First-principles data

- CdBi2Te2Se2 (space group C2): evGW0@r2SCAN computed Eg 0.53 eV